r2SCAN+rVV10 run on Fe2VGa [Fm-3m], (210) surface finished: surface energy = 2.72 J/m²
r2SCAN+rVV10 run on TlZn2Cl5 [Fd-3m], (110) surface (remark: perhaps lowered by a distortion) finished: surface energy = 0.26 J/m²
r2SCAN+U+rVV10 run on CuO (cupric oxide) [P-1, triclinic], (0 1 3)-oriented surface (remark: may be polar) finished: surface energy = 1.59 J/m²
r2SCAN+U+rVV10 run on ziesite (copper pyrovanadate), (0 0 1)-oriented surface finished: surface energy = 0.81 J/m²
DFT-r2SCAN run on GdAlO3 (gadolinium aluminate) [Pnma, orthorhombic], (1 0 0)-oriented surface finished: surface energy = 1.09 J/m²
r2SCAN+U run on Be2NiMnAl2O8 [P21/c], (112) surface finished: surface energy = 1.61 J/m²
r2SCAN+rVV10 run on Ga5AlSb5As [P3m1], (10-11) surface finished: surface energy = 0.78 J/m²
r2SCAN+rVV10 run on B2 InRh (2 1 0) surface finished: surface energy = 1.76 J/m²